Calculated properties

Al4Sb3As (R-3m) was studied in PET-OMAD-S (machine-learned potential), where its bulk modulus equals 66 GPa.
GaHRbSb (P3m1) was studied in DFT (PBEsol), where its bulk modulus equals 27 GPa.
La4O (Pm-3m) was studied in hybrid DFT (HSE06), where its bulk modulus equals 47 GPa.
Within PET-OMat-S (machine-learned potential), AlGa₄InNi₆ (I4/mmm) is found to have a bulk modulus of 144 GPa.